Calculated properties

r²SCAN+rVV10 predicts that the etch step (*NH)2(*O)Si(OH) + HF(g) + H2O(g) → (*NH)2SiF(OH) + *OH + H2O(g) (HF breaking the Si-O back bond, with H2O as the proton's relay) on amorphous Si$_2$N$_2$O surface bearing 1.7 NH$_2$ groups, 3.4 OH groups and 3.4 NH groups per square nanometer (at the Si that starts bonded to O at 1.62, O at 1.66, N at 1.70 and N at 1.73 Å, whose 1.66 Å bond breaks, 1.18 nm² cell) (remark: one patch of a glass that a learned potential made; one site of one small amorphous model; the surface is metastable, as it has a lower form) has a q$_{Hirshfeld}$(reacting F, TS) of -0.20 e.